1. Al-O bond-breaking reaction in wet etching of Al silicate by aqueous NH3 (cluster model Al(OH)2(H2O)-OSi(OH)3), 3 extra explicit H2O, [etchant] = 1 M, incoming ligand coordinates to the metal first: LC-ωPBE-D3(BJ)/SMD//B3LYP-D4 (remark: this method missed its lab check; includes the metal's uptake of water; the metal may hold too few waters; forms with a further bridge, which can be much lower, were left out) relative free energy ΔG of IM1 at 25 °C (bond still intact, new ligand other than water at the metal centre, separated reactants taken as zero) -18.7 kJ/mol
2. a (001) superlattice of perovskite SrTiO3 and SrZrO3, 2 and 2 cation planes in turn, stress-free, space group Pmc21, pseudocubic axes a ≤ b, single domain at 0 K and fixed strain: DFT (LDA) (remark: the same calculation in r2SCAN+rVV10 missed its lab check; the cell is polar, so this may be a frozen ferroelectric's response; omits the quantum motion that keeps real SrTiO3 non-polar) smallest principal static dielectric constant ε_s,min 34.6, second-largest eigenvalue of the total (electronic + ionic) dielectric tensor 42.1, highest principal value of the static permittivity tensor 53.6
3. uncharged aqueous species [Ce(HPO4)(H2PO4)(H2O)4], distorted pentagonal bipyramidal, doublet, ligand bound by 3 phosphoryl O, protonated at phosphoryl O ×3; ligand, in any protonation state: phosphate: ωB97M-V/SMD//B3LYP-D4 with no outer waters min. WBO(Ce–O_phosphoryl) 0.34, highest Wiberg bond order from Ce to the ligand's phosphoryl O 0.53, smallest Ce–O(water) Wiberg bond index (WBI) 0.29, highest Wiberg bond index (WBI) between Ce and a coordinated water molecule 0.31
4. HfB2 (space group P6/mmm), Nb_{Hf}: optB86b-vdW on r2SCAN geometries (remark: not checked against measurements; may not be converged with the cell's size) Nb impurity formation energy, referenced to bulk Nb and bulk Hf 0.85 eV
5. amorphous Sc2O3, reaction Sc-O + HF → Sc-F + H-O of one molecule with one Sc-O bond, at one 2.45 Å bond picked as typical, with the attacked Sc bonded to 7 O, and the leaving O to 5 Sc at angles of 89°, 89°, 92° and 155° to the bond: r2SCAN+rVV10 (remark: this method missed its lab check on reaction energies; a learned potential made the glass; other bonds change too; the search is unsure in glasses with a metal; the molecule falls apart with no barrier; the attacked bond doesn't fully break) Δ_rE relative to the infinitely separated molecule and glass, negative if exoergic -0.09 eV
6. 3C-SiC (space group F-43m), F_{C}, total spin moment of 1 μB in the +2 charge state and 0 μB in the +1 charge state: DD-r2SCAN (remark: such values missed their lab check) reorganisation energy λ for q = +2, starting at the q = +1 equilibrium geometry 1.02 eV, reorganisation energy λ for q = +1, starting at the q = +2 equilibrium geometry 0.55 eV
7. CH3CCH on the mixed silicon/titanium-terminated Ti5Si3 (0001) surface: detailed balance with unit sticking on optB88-vdW//rev-vdW-DF2 (remark: the same calculation in rev-vdW-DF2 missed its lab check on binding energies; the program warned about an electronic state) lg(k_des/s⁻¹) at T = 200 °C -25.8, lg(k_des/s⁻¹) at T = 300 °C -18.1, lg(k_des/s⁻¹) at T = 400 °C -12.8
8. alpha-Al2O3 (space group R-3c), (Si_{Al}–Zn_{Al}) defect complex, charge state +1, C1 symmetry: RPBE at r2SCAN's lattice interatomic distance d_Si–O from the defect Si, averaged over 3 adjacent O atoms 1.760 Å
9. GaN(0001) with OH on three of every four top Ga atoms and H2O on the fourth, with adsorbed Mo(CO)6, adsorbed as the whole molecule, 0.95 per square nanometre: rev-vdW-DF2//r2SCAN+rVV10 (remark: not checked against measurements; the slab has an unscreened polarization field; the surface is metastable, as it has a lower form) binding energy to the surface (negative if bound) -0.31 eV
10. WSi2 (space group I4/mmm), F trapped at a vacancy of W, F next to 1 Si: DFT-r2SCAN nearest F–Si separation 1.68 Å, off-centre distance of fluorine from the closest ideal tungsten site (vacated) 1.18 Å
11. gaseous InMeI2, name: diiodo(methyl)indium: binary-encounter-Bethe (BEB) theory on G0W0 levels//ωB97X-D3(BJ) (remark: not checked against measurements) electron kinetic energy at the ionisation cross-section peak (E_peak) 59 eV
12. single In adatom on clean Ge(100)-p(2×2) with buckled dimers: rev-vdW-DF2 (remark: the same calculation in r2SCAN+rVV10 missed its lab check on metal adatoms) adsorption energy referenced to the isolated gas-phase atom (negative if bound) -2.444 eV